Y<sub>2</sub>Se<sub>3</sub> (C2/m), +1.5% biaxial strain in the (001) plane / SCAN0 / calculated smallest direct gap: 3.484 eV
kesterite Cu2ZnSnSe4 (I-4), -1% uniaxial strain along [001] / DFT-PBEsol / calculated band gap: 0.00 eV; vs experiment: unstrained Cu2ZnSnSe4 (kesterite, I-4): band gap 1.0 eV (approximate value)
ordered AgSi<sub>0.5</sub>Sn<sub>0.5</sub> (P4/mmm), on the lattice of Ag2GaSn / HISS / calculated band gap: 0.00 eV
Cu<sub>2</sub>HgSiSe<sub>2</sub>Te<sub>2</sub> (Fmm2) / DFT (LDA) / volume: 23.9 Å³ per atom